DFT results

ordered In<sub>0.2</sub>Al<sub>0.8</sub>P<sub>0.6</sub>As<sub>0.4</sub> (No. 160), under 3 GPa
functional: r²SCAN
theoretical lowest direct bandgap: 2.378 eV

ordered Ge<sub>0.5</sub>Si<sub>0.5</sub>C (No. 115)
functional: GW (G0W0 from r2SCAN)
theoretical lowest direct bandgap: 2.772 eV